{"compound": "orthorhombic Pb2Sn4ZnCdTe8", "space_group": "Fmmm", "method": "PET-MAD-S 1.6 (machine-learned potential)", "E_f [eV per atom]": -0.34}
{"compound": "tetragonal YNbGe", "space_group": "I4/mmm", "method": "r²SCAN", "E_f [eV per atom]": -0.72}